DFT results

amorphous In-Ga-Zn oxide (In:Ga:Zn = 3:2:1), O atom (bonded to 2 In and 2 Ga; 3.90 Å from the defect) at an O vacancy (charge 0; the missing O was bonded to 3 In; nearest metals In at 1.9 Å, In at 1.9 Å, In at 2.5 Å, In at 3.0 Å and Ga at 3.4 Å) by r2SCAN (remark: not checked against measurements; a learned potential made the glass; with the core hole its sign may differ) → initial-state contribution to the O 1s binding energy shift from the average over O atoms in the defect-free film 0.28 eV, initial-state O 1s core-level shift (CLS) from the same atom's binding energy in the pristine structure -0.01 eV